Relaxed structures from a DFT study of atomic O adsorbed on Ir(211) precovered with 1.6 hfac per nm²

They can include metastable forms and reference structures, such as a clean host or a free molecule. Learned potentials proposed many of the starting structures, and made any amorphous part.

A slab (C15F18H3Ir120O7), relaxed in rev-vdW-DF2 with the first 60 atoms held:
163
Lattice="13.643 0 0 -2.7286 13.3674 0 0 0 27.5" pbc="T T F"
Ir 6.822 0 6
Ir -0.273 1.337 6
Ir 6.276 2.674 6
Ir -0.819 4.01 6
Ir 5.73 5.347 6
Ir -1.364 6.684 6
Ir 5.184 8.02 6
Ir -1.91 9.357 6
Ir 4.639 10.694 6
Ir -2.456 12.031 6
Ir 2.183 0.446 6.788
Ir 8.732 1.782 6.788
Ir 1.637 3.119 6.788
Ir 8.186 4.456 6.788
Ir 1.091 5.792 6.788
Ir 7.64 7.129 6.788
Ir 0.546 8.466 6.788
Ir 7.094 9.803 6.788
Ir 0 11.139 6.788
Ir 6.549 12.476 6.788
Ir 11.187 0.891 7.575
Ir 4.093 2.228 7.575
Ir 10.642 3.565 7.575
Ir 3.547 4.901 7.575
Ir 10.096 6.238 7.575
Ir 3.002 7.575 7.575
Ir 9.55 8.912 7.575
Ir 2.456 10.248 7.575
Ir 9.004 11.585 7.575
Ir 1.91 12.922 7.575
Ir 0 0 8.363
Ir 6.549 1.337 8.363
Ir -0.546 2.674 8.363
Ir 6.003 4.01 8.363
Ir -1.091 5.347 8.363
Ir 5.457 6.684 8.363
Ir -1.637 8.02 8.363
Ir 4.912 9.357 8.363
Ir -2.183 10.694 8.363
Ir 4.366 12.031 8.363
Ir 9.004 0.446 9.151
Ir 1.91 1.782 9.151
Ir 8.459 3.119 9.151
Ir 1.364 4.456 9.151
Ir 7.913 5.792 9.151
Ir 0.819 7.129 9.151
Ir 7.367 8.466 9.151
Ir 0.273 9.803 9.151
Ir 6.822 11.139 9.151
Ir -0.273 12.476 9.151
Ir 4.366 0.891 9.938
Ir 10.914 2.228 9.938
Ir 3.82 3.565 9.938
Ir 10.369 4.901 9.938
Ir 3.274 6.238 9.938
Ir 9.823 7.575 9.938
Ir 2.729 8.912 9.938
Ir 9.277 10.248 9.938
Ir 2.183 11.585 9.938
Ir 8.732 12.922 9.938
Ir 13.335 1.331 10.712
Ir 6.252 2.668 10.714
Ir 12.797 4.01 10.716
Ir 5.696 5.34 10.708
Ir 12.245 6.68 10.725
Ir 5.157 8.017 10.715
Ir 11.705 9.349 10.717
Ir 4.606 10.688 10.71
Ir 11.161 12.022 10.714
Ir 4.064 13.36 10.711
Ir 2.149 0.436 11.457
Ir 8.712 1.778 11.456
Ir 1.609 3.111 11.459
Ir 8.155 4.456 11.463
Ir 1.066 5.787 11.46
Ir 7.607 7.126 11.461
Ir 0.516 8.464 11.463
Ir 7.062 9.793 11.459
Ir -0.023 11.134 11.454
Ir 6.526 12.473 11.453
Ir 3.001 7.574 12.25
Ir 11.203 0.899 12.335
Ir 4.095 2.224 12.268
Ir 10.654 3.579 12.282
Ir 3.557 4.896 12.303
Ir 10.092 6.245 12.342
Ir 9.561 8.911 12.307
Ir 2.46 10.263 12.313
Ir 9.01 11.584 12.265
Ir 1.91 12.922 12.285
Ir 0.016 0.005 13.126
Ir 6.568 1.328 13.098
Ir 13.09 2.684 13.084
Ir 6.002 4.008 13.122
Ir -1.081 5.34 13.131
Ir 5.44 6.672 13.109
Ir -1.621 8.038 13.143
Ir 4.914 9.367 13.123
Ir -2.171 10.698 13.107
Ir 4.377 12.034 13.103
Ir 8.424 3.103 13.739
Ir 9.028 0.443 13.776
Ir 1.868 1.781 13.766
Ir 1.392 4.464 13.781
Ir 7.856 5.802 13.777
Ir 0.756 7.118 13.761
Ir 7.318 8.44 13.771
Ir 0.282 9.8 13.784
Ir 6.776 11.141 13.763
Ir -0.29 12.475 13.77
Ir 4.326 0.892 14.558
Ir 10.863 2.206 14.624
Ir 3.753 3.562 14.566
Ir 10.247 4.893 14.611
Ir 3.223 6.196 14.615
Ir 9.75 7.569 14.558
Ir 2.659 8.925 14.6
Ir 9.207 10.236 14.559
Ir 2.133 11.569 14.554
Ir 8.649 12.873 14.567
O 3.18 7.611 15.893
O 12.486 2.912 16.037
C 5.436 1.044 16.339
H 6.239 1.793 16.354
O 9.864 2.553 16.367
C 9.727 11.159 16.393
O 9.297 12.444 16.412
C 4.098 1.667 16.53
O 4.014 3.02 16.487
C 9.789 3.892 16.497
F -1.674 11.944 16.477
O 2.814 11.99 16.483
C 12.259 4.001 16.61
C 11.002 4.711 16.619
O 9.626 7.838 16.616
C 8.721 10.08 16.612
F 7.437 3.692 16.814
F -1.979 9.808 16.837
C 3.128 13.13 16.895
H 7.759 10.482 16.962
C 11.125 11.04 17.004
F 1.815 1.31 17.107
F 0.952 4.078 17.14
H 10.952 5.647 17.179
C 9.067 8.796 17.204
C 8.556 4.264 17.326
F -0.181 5.942 17.279
F 8.339 5.59 17.393
F 8.124 0.043 17.467
C 3.081 1.086 17.514
C -0.237 4.601 17.457
F 0.515 13.12 17.682
C 4.179 13.168 18.023
F 11.06 11.273 18.338
F 8.701 3.803 18.59
F 3.232 1.667 18.726
F 7.358 8.08 18.664
C 8.637 8.53 18.66
F 4.241 12.01 18.691
F -0.482 4.362 18.765
F 6.639 0.795 18.891
F 9.419 7.613 19.248
F 8.678 9.665 19.387

A slab (C15F18H3Ir120O7), relaxed in rev-vdW-DF2 with the first 60 atoms held:
163
Lattice="13.643 0 0 -2.7286 13.3674 0 0 0 27.5" pbc="T T F"
Ir 6.822 0 6
Ir -0.273 1.337 6
Ir 6.276 2.674 6
Ir -0.819 4.01 6
Ir 5.73 5.347 6
Ir -1.364 6.684 6
Ir 5.184 8.02 6
Ir -1.91 9.357 6
Ir 4.639 10.694 6
Ir -2.456 12.031 6
Ir 2.183 0.446 6.788
Ir 8.732 1.782 6.788
Ir 1.637 3.119 6.788
Ir 8.186 4.456 6.788
Ir 1.091 5.792 6.788
Ir 7.64 7.129 6.788
Ir 0.546 8.466 6.788
Ir 7.094 9.803 6.788
Ir 0 11.139 6.788
Ir 6.549 12.476 6.788
Ir 11.187 0.891 7.575
Ir 4.093 2.228 7.575
Ir 10.642 3.565 7.575
Ir 3.547 4.901 7.575
Ir 10.096 6.238 7.575
Ir 3.002 7.575 7.575
Ir 9.55 8.912 7.575
Ir 2.456 10.248 7.575
Ir 9.004 11.585 7.575
Ir 1.91 12.922 7.575
Ir 0 0 8.363
Ir 6.549 1.337 8.363
Ir -0.546 2.674 8.363
Ir 6.003 4.01 8.363
Ir -1.091 5.347 8.363
Ir 5.457 6.684 8.363
Ir -1.637 8.02 8.363
Ir 4.912 9.357 8.363
Ir -2.183 10.694 8.363
Ir 4.366 12.031 8.363
Ir 9.004 0.446 9.151
Ir 1.91 1.782 9.151
Ir 8.459 3.119 9.151
Ir 1.364 4.456 9.151
Ir 7.913 5.792 9.151
Ir 0.819 7.129 9.151
Ir 7.367 8.466 9.151
Ir 0.273 9.803 9.151
Ir 6.822 11.139 9.151
Ir -0.273 12.476 9.151
Ir 4.366 0.891 9.938
Ir 10.914 2.228 9.938
Ir 3.82 3.565 9.938
Ir 10.369 4.901 9.938
Ir 3.274 6.238 9.938
Ir 9.823 7.575 9.938
Ir 2.729 8.912 9.938
Ir 9.277 10.248 9.938
Ir 2.183 11.585 9.938
Ir 8.732 12.922 9.938
Ir 13.346 1.329 10.718
Ir 6.253 2.666 10.711
Ir 12.797 4.003 10.713
Ir 5.695 5.341 10.712
Ir 12.25 6.68 10.718
Ir 5.163 8.017 10.714
Ir 11.706 9.349 10.715
Ir 4.604 10.691 10.711
Ir 11.153 12.024 10.721
Ir 4.066 13.36 10.716
Ir 8.713 1.772 11.447
Ir 1.615 3.113 11.45
Ir 2.16 0.438 11.452
Ir 8.143 4.461 11.488
Ir 1.06 5.781 11.462
Ir 7.613 7.112 11.477
Ir 0.526 8.464 11.458
Ir 7.061 9.801 11.453
Ir -0.037 11.133 11.464
Ir 6.523 12.473 11.456
Ir 11.198 0.891 12.3
Ir 4.095 2.229 12.268
Ir 10.645 3.569 12.264
Ir 3.561 4.899 12.312
Ir 10.103 6.232 12.323
Ir 3.006 7.579 12.251
Ir 9.552 8.913 12.277
Ir 2.458 10.268 12.318
Ir 9.007 11.595 12.331
Ir 1.915 12.923 12.301
Ir 0.016 0.008 13.144
Ir 6.563 1.337 13.123
Ir -0.535 2.684 13.106
Ir 5.994 4.005 13.101
Ir -1.075 5.345 13.116
Ir 5.461 6.681 13.101
Ir -1.616 8.037 13.126
Ir 4.906 9.365 13.118
Ir 11.447 10.686 13.116
Ir 4.372 12.025 13.128
Ir 7.321 8.484 13.747
Ir 8.956 0.428 13.762
Ir 1.865 1.78 13.759
Ir 8.422 3.097 13.759
Ir 1.395 4.465 13.783
Ir 0.759 7.117 13.759
Ir 0.276 9.785 13.784
Ir 6.804 11.132 13.78
Ir -0.317 12.457 13.766
Ir 7.916 5.768 13.855
Ir 4.289 0.885 14.55
Ir 10.854 2.205 14.564
Ir 3.739 3.558 14.575
Ir 10.332 4.834 14.552
Ir 3.223 6.196 14.616
Ir 9.783 7.561 14.569
Ir 2.657 8.93 14.606
Ir 9.193 10.211 14.567
Ir 2.117 11.559 14.555
Ir 8.662 12.915 14.551
O 3.203 7.618 15.89
O 7.195 6.095 15.995
C 4.756 1.777 16.405
O 4.351 3.07 16.432
C 11.324 3.111 16.426
O 10.874 4.391 16.449
O 9.231 9.745 16.527
C 3.715 0.722 16.588
C 10.33 2.015 16.605
F 6.995 2.567 16.639
F -0.088 3.938 16.624
C 9.199 7.267 16.576
C 9.865 8.555 16.561
O 1.814 11.806 16.607
O 8.451 13.113 16.601
C 7.755 6.973 16.672
F -1.659 9.651 16.695
F 6.684 0.41 16.852
H 2.754 1.158 16.893
F 13.275 1.78 16.857
H 9.355 2.405 16.925
H 9.786 6.435 16.997
C 6.125 1.622 17.072
C 12.708 2.993 17.07
F 11.954 7.498 17.095
F 6.324 8.808 17.09
C 1.207 12.763 17.145
C 10.639 0.713 17.188
C 11.25 8.646 17.216
C 6.864 7.725 17.696
F 5.872 6.941 18.135
F -0.832 12.365 18.256
F 6.006 1.775 18.413
F 12.592 3.15 18.414
F 11.099 8.895 18.541
C 0.506 12.444 18.482
C 10.195 0.406 18.633
F 6.455 12.877 18.62
F 7.594 8.14 18.748
F 0.921 11.288 19.005
F 9.759 1.522 19.254
F 8.485 13.258 19.34
F 3.445 0.066 19.378

A slab (C15F18H3Ir120O7), relaxed in rev-vdW-DF2 with the first 60 atoms held:
163
Lattice="13.643 0 0 -2.7286 13.3674 0 0 0 27.5" pbc="T T F"
Ir 6.822 0 6
Ir -0.273 1.337 6
Ir 6.276 2.674 6
Ir -0.819 4.01 6
Ir 5.73 5.347 6
Ir -1.364 6.684 6
Ir 5.184 8.02 6
Ir -1.91 9.357 6
Ir 4.639 10.694 6
Ir -2.456 12.031 6
Ir 2.183 0.446 6.788
Ir 8.732 1.782 6.788
Ir 1.637 3.119 6.788
Ir 8.186 4.456 6.788
Ir 1.091 5.792 6.788
Ir 7.64 7.129 6.788
Ir 0.546 8.466 6.788
Ir 7.094 9.803 6.788
Ir 0 11.139 6.788
Ir 6.549 12.476 6.788
Ir 11.187 0.891 7.575
Ir 4.093 2.228 7.575
Ir 10.642 3.565 7.575
Ir 3.547 4.901 7.575
Ir 10.096 6.238 7.575
Ir 3.002 7.575 7.575
Ir 9.55 8.912 7.575
Ir 2.456 10.248 7.575
Ir 9.004 11.585 7.575
Ir 1.91 12.922 7.575
Ir 0 0 8.363
Ir 6.549 1.337 8.363
Ir -0.546 2.674 8.363
Ir 6.003 4.01 8.363
Ir -1.091 5.347 8.363
Ir 5.457 6.684 8.363
Ir -1.637 8.02 8.363
Ir 4.912 9.357 8.363
Ir -2.183 10.694 8.363
Ir 4.366 12.031 8.363
Ir 9.004 0.446 9.151
Ir 1.91 1.782 9.151
Ir 8.459 3.119 9.151
Ir 1.364 4.456 9.151
Ir 7.913 5.792 9.151
Ir 0.819 7.129 9.151
Ir 7.367 8.466 9.151
Ir 0.273 9.803 9.151
Ir 6.822 11.139 9.151
Ir -0.273 12.476 9.151
Ir 4.366 0.891 9.938
Ir 10.914 2.228 9.938
Ir 3.82 3.565 9.938
Ir 10.369 4.901 9.938
Ir 3.274 6.238 9.938
Ir 9.823 7.575 9.938
Ir 2.729 8.912 9.938
Ir 9.277 10.248 9.938
Ir 2.183 11.585 9.938
Ir 8.732 12.922 9.938
Ir 13.344 1.332 10.711
Ir 6.244 2.667 10.709
Ir 12.794 4.002 10.71
Ir 5.708 5.34 10.72
Ir 12.256 6.68 10.713
Ir 5.149 8.014 10.72
Ir 11.697 9.356 10.712
Ir 4.611 10.686 10.718
Ir 11.163 12.022 10.713
Ir 4.069 13.359 10.715
Ir 2.163 0.449 11.447
Ir 6.533 12.469 11.45
Ir 8.698 1.774 11.456
Ir 1.605 3.122 11.493
Ir 8.166 4.447 11.457
Ir 1.067 5.774 11.495
Ir 7.613 7.128 11.459
Ir 0.511 8.451 11.463
Ir 7.064 9.799 11.461
Ir -0.022 11.131 11.455
Ir 10.099 6.246 12.248
Ir 11.19 0.891 12.267
Ir 4.109 2.231 12.319
Ir 10.651 3.562 12.31
Ir 3.554 4.903 12.282
Ir 3.001 7.58 12.34
Ir 9.546 8.932 12.314
Ir 2.461 10.247 12.304
Ir 9.014 11.592 12.302
Ir 1.915 12.927 12.266
Ir 0.011 0.007 13.105
Ir 6.554 1.347 13.105
Ir 13.096 2.666 13.093
Ir 6.035 4.006 13.115
Ir 12.534 5.349 13.091
Ir 5.465 6.698 13.096
Ir 11.977 8.032 13.104
Ir 4.915 9.351 13.127
Ir -2.166 10.701 13.138
Ir 4.384 12.037 13.119
Ir 8.97 0.439 13.76
Ir 1.913 1.749 13.775
Ir 8.489 3.129 13.786
Ir 1.315 4.453 13.803
Ir 7.853 5.785 13.755
Ir 0.792 7.152 13.778
Ir 7.37 8.45 13.789
Ir 0.224 9.776 13.768
Ir 6.779 11.125 13.767
Ir -0.318 12.484 13.756
Ir 2.115 11.581 14.549
Ir 4.276 0.862 14.564
Ir 10.839 2.22 14.574
Ir 3.846 3.549 14.569
Ir 10.317 4.86 14.616
Ir 9.752 7.595 14.606
Ir 2.649 8.914 14.573
Ir 9.216 10.227 14.552
Ir 8.673 12.917 14.551
Ir 3.141 6.232 14.664
O 0.979 4.557 15.782
O 10.281 6.278 15.889
O 4.666 5.946 16.041
C 2.114 5.124 16.281
O 4.891 0.415 16.421
C 11.926 0.459 16.385
O 11.514 1.747 16.41
C 4.537 4.682 16.434
C 2.586 12.498 16.404
C 3.222 4.114 16.53
F 0.526 1.256 16.606
O 2.419 9.175 16.634
O 8.995 10.484 16.606
C 1.559 11.434 16.581
C 8.168 12.763 16.602
F 4.813 13.32 16.618
F 6.903 4.443 16.694
F 4.536 11.159 16.837
F -2.505 12.462 16.79
H 0.591 11.853 16.888
H 7.218 13.194 16.941
C 13.31 0.308 17.03
C 3.963 12.365 17.06
H 3.016 3.263 17.191
F 0.795 6.882 17.233
C 1.842 10.14 17.185
C 8.438 11.455 17.177
C 5.709 4.179 17.271
F 5.631 2.854 17.496
C 1.733 5.95 17.522
F 2.798 6.563 18.072
F 13.195 0.436 18.376
F 3.852 12.518 18.401
F 5.692 4.808 18.471
F 1.206 5.127 18.466
F -0.005 9.49 18.493
C 1.284 9.898 18.604
F 6.992 10.179 18.558
C 7.941 11.138 18.604
F 7.411 12.229 19.192
F 1.978 8.976 19.273
F 1.292 11.048 19.313
F 8.96 10.695 19.362

A slab (C15F18H3Ir120O7), relaxed in rev-vdW-DF2 with the first 60 atoms held:
163
Lattice="13.643 0 0 -2.7286 13.3674 0 0 0 27.5" pbc="T T F"
Ir 6.822 0 6
Ir -0.273 1.337 6
Ir 6.276 2.674 6
Ir -0.819 4.01 6
Ir 5.73 5.347 6
Ir -1.364 6.684 6
Ir 5.184 8.02 6
Ir -1.91 9.357 6
Ir 4.639 10.694 6
Ir -2.456 12.031 6
Ir 2.183 0.446 6.788
Ir 8.732 1.782 6.788
Ir 1.637 3.119 6.788
Ir 8.186 4.456 6.788
Ir 1.091 5.792 6.788
Ir 7.64 7.129 6.788
Ir 0.546 8.466 6.788
Ir 7.094 9.803 6.788
Ir 0 11.139 6.788
Ir 6.549 12.476 6.788
Ir 11.187 0.891 7.575
Ir 4.093 2.228 7.575
Ir 10.642 3.565 7.575
Ir 3.547 4.901 7.575
Ir 10.096 6.238 7.575
Ir 3.002 7.575 7.575
Ir 9.55 8.912 7.575
Ir 2.456 10.248 7.575
Ir 9.004 11.585 7.575
Ir 1.91 12.922 7.575
Ir 0 0 8.363
Ir 6.549 1.337 8.363
Ir -0.546 2.674 8.363
Ir 6.003 4.01 8.363
Ir -1.091 5.347 8.363
Ir 5.457 6.684 8.363
Ir -1.637 8.02 8.363
Ir 4.912 9.357 8.363
Ir -2.183 10.694 8.363
Ir 4.366 12.031 8.363
Ir 9.004 0.446 9.151
Ir 1.91 1.782 9.151
Ir 8.459 3.119 9.151
Ir 1.364 4.456 9.151
Ir 7.913 5.792 9.151
Ir 0.819 7.129 9.151
Ir 7.367 8.466 9.151
Ir 0.273 9.803 9.151
Ir 6.822 11.139 9.151
Ir -0.273 12.476 9.151
Ir 4.366 0.891 9.938
Ir 10.914 2.228 9.938
Ir 3.82 3.565 9.938
Ir 10.369 4.901 9.938
Ir 3.274 6.238 9.938
Ir 9.823 7.575 9.938
Ir 2.729 8.912 9.938
Ir 9.277 10.248 9.938
Ir 2.183 11.585 9.938
Ir 8.732 12.922 9.938
Ir 13.336 1.331 10.714
Ir 6.251 2.669 10.716
Ir 12.796 4.007 10.717
Ir 5.696 5.338 10.711
Ir 12.248 6.68 10.722
Ir 5.158 8.017 10.715
Ir 11.705 9.35 10.715
Ir 4.606 10.689 10.711
Ir 11.162 12.024 10.716
Ir 4.065 13.362 10.711
Ir 2.151 0.436 11.458
Ir 8.71 1.779 11.462
Ir 1.604 3.111 11.464
Ir 8.156 4.456 11.464
Ir 1.068 5.785 11.463
Ir 7.607 7.124 11.464
Ir 0.517 8.466 11.46
Ir 7.063 9.791 11.457
Ir -0.022 11.136 11.454
Ir 6.524 12.471 11.452
Ir 11.202 0.888 12.322
Ir 4.093 2.226 12.27
Ir 10.65 3.581 12.287
Ir 3.555 4.896 12.307
Ir 10.096 6.243 12.337
Ir 3.006 7.574 12.251
Ir 9.561 8.909 12.303
Ir 2.461 10.264 12.314
Ir 9.01 11.586 12.265
Ir 1.911 12.926 12.287
Ir 0.015 0.006 13.127
Ir 6.563 1.33 13.098
Ir 13.082 2.684 13.112
Ir 6.007 4.009 13.131
Ir -1.074 5.348 13.118
Ir 5.445 6.669 13.109
Ir -1.619 8.041 13.136
Ir 4.913 9.367 13.12
Ir -2.172 10.698 13.109
Ir 4.383 12.041 13.112
Ir 9.017 0.443 13.781
Ir 1.864 1.782 13.768
Ir 8.421 3.107 13.762
Ir 1.388 4.463 13.793
Ir 7.874 5.791 13.783
Ir 0.761 7.123 13.758
Ir 7.319 8.44 13.768
Ir 0.283 9.801 13.783
Ir 6.776 11.135 13.76
Ir -0.292 12.475 13.771
Ir 4.319 0.893 14.562
Ir 10.858 2.216 14.558
Ir 3.752 3.564 14.57
Ir 10.311 4.891 14.613
Ir 3.223 6.197 14.617
Ir 9.749 7.571 14.551
Ir 2.661 8.932 14.6
Ir 9.2 10.236 14.555
Ir 2.132 11.571 14.555
Ir 8.645 12.877 14.567
O 3.195 7.619 15.887
C 5.407 1.04 16.354
H 6.213 1.784 16.373
O -0.429 3.814 16.355
C 9.694 11.14 16.402
O 9.28 12.429 16.415
C 4.075 1.676 16.534
O 10.582 2.605 16.488
O 4.008 3.029 16.488
F -1.696 11.887 16.521
O 2.779 11.987 16.496
C 10.181 3.892 16.569
C 11.116 5.002 16.605
O 9.538 7.814 16.601
C 8.669 10.073 16.602
C 12.578 4.788 16.711
F -0.582 7.146 16.795
F 7.921 3.179 16.853
F 11.599 9.758 16.875
H 7.709 10.491 16.934
C 3.084 13.125 16.921
C 11.08 10.998 17.036
F 1.783 1.359 17.094
H 10.75 5.904 17.104
C 8.967 8.772 17.18
F 8.361 5.263 17.344
C 8.871 4.015 17.354
F 1.001 5.777 17.436
C -0.321 5.964 17.42
C 3.04 1.109 17.508
F 8.062 0.05 17.552
F 0.454 13.138 17.667
C 4.105 13.161 18.076
F 10.995 11.232 18.369
F 7.184 7.988 18.509
F 9.073 3.66 18.642
C 8.45 8.465 18.599
F 3.197 1.68 18.723
F -0.759 6.076 18.698
F 4.159 11.999 18.736
F 6.535 0.78 18.944
F 9.212 7.547 19.211
F 8.422 9.581 19.354
